r²SCAN gives Fe2 N1 Ni1 Pd1 (P4/mmm) a magnetic moment of 1.32 μ_B/atom.
r²SCAN+rVV10 gives HfNbTe4 (P2/m) a magnetic moment of 0.00 μ_B/atom.
r²SCAN+U+rVV10 predicts that Cl8 Fe2 Fr1 Na1 (C2/m) has a magnetic moment of 0.00 μ_B/atom.
r²SCAN predicts that As3 Np1 Zn3 (R-3) has a magnetic moment of 0.57 μ_B/atom.